| Formula | Symmetry | Method | Result |
|---|---|---|---|
| FeMoN2 | #194 | r²SCAN | electrons per atom (filled shells, Fe 3d) 6.3; band centre from the Fermi level (filled shells, Fe 3d) -3.49 eV; electrons per atom (filled shells, Mo 4d) 4.3; band centre from the Fermi level (filled shells, Mo 4d) -4.38 eV; electrons per atom (filled shells, N 2p) 4.2; band centre from the Fermi level (filled shells, N 2p) -5.18 eV |
| Li2CuCdCl6 | C2/c | r2SCAN+U | electrons per atom (filled shells, Cu 3d) 9.3; band centre from the valence band top (filled shells, Cu 3d) -3.33 eV; electrons per atom (filled shells, Cd 4d) 10; band centre from the valence band top (filled shells, Cd 4d) -6.69 eV; electrons per atom (filled shells, Cl 3p) 5.7; band centre from the valence band top (filled shells, Cl 3p) -1.54 eV |
| AsO3Sc | #15 | r²SCAN | electron density of states mass 2.7 m_e; effective density of conduction states at 300 K 1.1e+20 per cm³; distance to the next conduction band 0.08 eV; hole mass 7.7 m_e; hole density of states mass 15 m_e; effective density of valence states at 300 K 1.5e+21 per cm³ |
| AgBa2Pt2 | #71 | r²SCAN | colour CIELAB (L*) 72; colour CIELAB (a*) -2; colour CIELAB (b*) 3; colour CIELAB (C*) 3 |
| Au7Pd4Zr | #2 | r²SCAN | formation energy -0.28 eV per atom |
| ScTi3 | #59 | r²SCAN | interband ε2 (0.5 eV) 52; interband ε2 (0.75 eV) 45; interband ε2 (1 eV) 33; interband ε2 (1.25 eV) 30; interband ε2 (1.5 eV) 29; interband ε2 (2 eV) 25 |
| Ca3InNi8 | #160 | r²SCAN | formation energy -0.15 eV per atom |
| Ba2GaInSe5 | #36 | r2SCAN+rVV10 | mean Bader basin volume (Ba) 26.6 Å³; mean Bader basin volume (In) 18.0 Å³; mean Bader basin volume (Ga) 14.7 Å³; mean Bader basin volume (Se) 34.1 Å³ |